First-principles data

Formula, Space group, Case, Theory, Remark, Density of electronic states g(E) within roughly 0.4 eV on either side of the Fermi level [states/eV per atom]
Sr4In3AuN4, #107, -, rMS-RPBEl, -, 0.342
Sc5Bi4Te, #87, "neutral O interstitial defect, 30-atom cell", r2SCAN+D3(BJ), -, 0.231
Co2AlSi2, #164, "As substituting for Co, 1 in 12", HSEsol, -, 0.179
NbMo3N4, #156, -, DFT-PBEsol, -, 0.361
CaF2-type cobalt disilicide, -, "Ni substituting for Si, 1 in 32", DFT-HSE06, -, 0.300
La2Pd5Si2, #123, "neutral missing Pd atom (12-fold site), 36-atom cell", DFT-PBEsol, -, 0.474
YCuSi, #187, -, r2SCAN+SOC, -, 0.534
V3W2Al, P4/mmm, "Ge substituting for Al, 1 in 4", DFT-PBEsol, "doubtful: the average over energy may be far from the value at the Fermi level itself, and can even change the other way", 0.835
Au4In7Bi, P-43m, "Zn substituting for In (site 1 of 3), 1 in 14", r2SCAN+SOC, -, 0.328
Rh2PtIn, I4/mmm, -, r2SCAN+rVV10+SOC, -, 1.005
AuAg3, I4/mmm, "In substituting for Au, 1 in 8", HSEsol, -, 0.229
Sr5InGa5, P-6m2, "La substituting for Sr (5-fold site), 1 in 15", DFT-HSE06, -, 0.421
H-phase Ti2AlC, -, "Pb substituting for Al, 25% Pb", TM, -, 0.395
Y8P4Se3, #12, "neutral missing Y atom (next to 3 P and 2 Se), 30-atom cell", DFT-HSE06, -, 0.276
V12SnGe3, #47, "As substituting for Ge (site 2 of 2), 1 in 6", r2SCAN+D3(BJ), -, 1.105
ZrRuSi, #9, "neutral missing Si atom (next to 6 Ru and 3 Zr), 36-atom cell", DFT-HSE06, "doubtful: the average over energy may be far from the value at the Fermi level itself, and can even change the other way", 0.290